Calculated properties

bare Ru(0001) surface, reaction Cu(hfac)2 → C10HCuF12O4* + H* (by C-H scission; Cu(hfac)2 = bis(hexafluoroacetylacetonato)copper), 1.57 nm² supercell by r2SCAN+rVV10 => C-H distance at the transition state (a bond that the reaction breaks) 1.28 Å, lower bound on the transition state's imaginary frequency 440 cm-1, zero-point correction to the transition-state energy (relative to the separated reactants) -0.31 eV
bare NiAl(110) slab, reaction Ru(tmm)(CO)3 → C7H5O3Ru* + H* (by C-H scission; Ru(tmm)(CO)3 = tricarbonyl(trimethylenemethane)ruthenium), 0.92 nm² supercell by r2SCAN+rVV10 => C-H distance at the transition state (a bond that the reaction breaks) 1.82 Å, lower bound on the transition state's imaginary frequency 773 cm-1, zero-point correction to the transition-state energy (relative to the separated reactants) -0.24 eV
bare Ir(111), reaction RuCp2 → C10H9Ru* + H* (by C-H scission; RuCp2 = bis(cyclopentadienyl)ruthenium), 1.02 nm² cell by r2SCAN+rVV10 => C-H distance at the transition state (a bond that the reaction breaks) 1.40 Å, lower bound on the transition state's imaginary frequency 500 cm-1, zero-point correction to the transition-state energy (relative to the separated reactants) -0.23 eV